Calculated properties

At the rSCAN level, CdMgS₅Zn₃ (R3m, No. 160) (remark: doubtful: it includes the strain energy of another functional's geometry) shows a formation energy of -1.05 eV per atom.

According to r2SCAN, WSTe (P-6m2) (remark: doubtful: it includes the strain energy of another functional's geometry) has a formation energy of -0.42 eV per atom.

At the PET-OMAD-S (machine-learned potential) level, NbW₃ (P2/m, No. 10) shows a formation energy of -0.03 eV per atom.

According to optB86b-vdW, Hf2Pt2SSe7 (P3m1) (remark: doubtful: it includes the strain energy of another functional's geometry) has a formation energy of -0.90 eV per atom.